Ir-Rh-Al compound IrRh2Al3 (#123) by r2SCAN -> mean atomic volume 13.3 Å3/atom
Ta-W-Ru compound Ta5W4Ru, (110)-cut slab, about 9 Å thick by HSEsol -> average DOS within approximately ±0.2 eV of the Fermi level 0.620 states/eV per atom
CaAlSiO4F (#15), indium dopant on a silicon site (In_Si), 1 in 4 by PBEsol -> total spin magnetic moment of the cell 1 Bohr magnetons, maximum site-projected spin moment 0.244 Bohr magnetons
Mg2Cd3Se2Te3 (Cm), Bi substituting for Te (site 2 of 3), 1 in 9 by TASK -> calculated largest spacing between adjacent energy levels near the Fermi level 1.894 eV, calculated occupied-unoccupied gap 0.000 eV
ZrSe3 (zirconium selenide) (#11), molybdenum dopant on a zirconium site (Mo_Zr), 1 in 12 by r2SCAN+rVV10 -> a-axis length 5.369 Å, cell length b 3.741 Å, cell parameter along the c axis 9.473 Å, doped-site bond distance d_avg, averaged over the 8 nearest neighbours 2.668 Å, volume change per atom -2.003 %
InGa5P3Sb3 (P1), neutral Sb vacancy (site 3 of 3), 24-atom cell, from the pure elements by HSE06 (remark: doubtful: it includes the strain energy of another functional's geometry) -> defect formation energy 2.75 eV
Ba2CaWO6 (barium calcium tungsten oxide) (#12) by r2SCAN -> shortest interatomic distance 1.932 Å
Nb-Pd-Cu compound NbPdCu4 (#216), neutral vacant copper site (Va_Cu), 24-atom cell by r2SCAN -> average DOS within approximately ±0.4 eV of the Fermi level 0.492 states/eV per atom